Computed values

1. GeSi2C2Sn in P3m1, +1.8% shear strain between [1-100] and [11-20]: r2SCAN density of states within about 0.2 eV of the Fermi level 0.121 states/eV per atom, resistivity times mean free path, ρλ (mean over directions) 44.99 10⁻¹⁶ Ω m², energy relative to the unstrained cell 1.309 meV/atom, shear stress 1.448 GPa
2. TiHfPb<sub>2</sub>O<sub>6</sub> in Imm2, under an applied pressure of 12 GPa: r2SCAN lowest optical phonon at the zone centre (negative if imaginary) 39.91 cm⁻¹
3. ordered Cd<sub>0.75</sub>Zn<sub>0.25</sub>Te in R3m: r²SCAN+SOC (remark: doubtful: it includes the strain energy of another functional's geometry) formation energy -0.54 eV/atom
4. RhNa<sub>2</sub> in Fm-3m, under an applied pressure of 4 GPa: r2SCAN density of states within about 0.2 eV of the Fermi level 1.144 states/eV per atom, mean Fermi velocity 1.973 10⁵ m/s, largest spin moment on one atom 0.000 μB